Computed values

With r2SCAN meta-GGA, we obtain for CoAl₆Si₂ in P6̄2m a bulk modulus of 104 GPa.

With HSE06 hybrid DFT, we obtain for BeSi7B55As7 in P1 a computed band gap of 2.20 eV.

With r2SCAN meta-GGA, we obtain for the (111) dicobalt boride surface in I4/mcm a work function of 4.70 eV.

Calculations on Ge₂SbAs₃ in Pbam with r²SCAN+rVV10 yield a volume of 25.2 Å³/atom.

Calculations on Ta₃B₂C in Cmmm with r²SCAN, with independent particles yield a film's extinction coefficient k at 193 nm of 2.10 and a film's refractive index n at 193 nm of 2.18.

With r²SCAN+DMFT at 600 K with no U on the anions, paramagnetic, at long wavelengths, we obtain for AlVWO₆ in P4₂nm (double counting: following, bands: r2scan, kelvin: 600, wavelength: 633) a long-wave refractive index by DMFT of 2.44.

Calculations on Ta₃SiO₆ in R3̄ with r²SCANh yield a computed least direct gap of 1.78 eV, a computed band gap with spin-orbit coupling of 1.63 eV, a density of 9.12 g/cm³ and an energy above competing phases of 156 meV/atom.

With r2SCAN meta-GGA, we obtain for the (101̄1) Sr₃PbO₄ surface in R3m a surface energy of 0.58 J/m2.

With r2SCAN meta-GGA, we obtain for the (210) Zn₄Ga₃B₃O₁₃ surface in P4̄3n a surface energy of 1.29 J/m2.

With r²SCAN+rVV10, we obtain for Co₄Sb₉As₃ in R3 a hole mass in the heaviest direction of 0.13 mₑ, a holes' distance to the next band at their edge of 0.86 eV, a holes' least distance to the next band, among the states near their edge of 0.74 eV and a distance from the holes' edge to the other spin's of 0.00 eV.

Calculations on Pd3SnO8 in P21/c with r²SCANh yield a formation energy of -0.73 eV/atom.

With r2SCAN meta-GGA, we obtain for aluminum in I4̄3m (without spin polarization) a formation energy of 0.07 eV/atom.

With DFT (PBEsol), we obtain for hafnium nitride in P6₃/mmc a phonon-limited resistivity at 300 K of 33.5 μΩ cm. When HfN (rock-salt, Fm-3m) is measured, the resistivity is 33 μΩ cm (bulk, approximate).

With perturbation theory (r²SCAN), we obtain for MgTe2 in Pbca (temperature: 600, bands: hse06, carriers: holes, doping: 19) an electronic permittivity, as AMSET was given it of 8.7.

Calculations on Cu₁₂Si₅O₁₆ in I23 with HSE06 hybrid DFT yield a computed least direct gap of 3.45 eV, a density of 3.32 g/cm³ and an energy above competing phases of 68 meV/atom.

With r²SCAN+U, we obtain for Bi₂Co₄O₉ in Pbam a computed least direct gap of 1.52 eV.